formula	theory	calculated smallest valence-to-conduction band separation at the same k-point [eV]	volumetric mass density [g/cm³]	formation energy ΔEcp relative to the most competing phases [meV/atom]
inverse perovskite Ca3SnO	r2SCANh	0.49	3.79	-58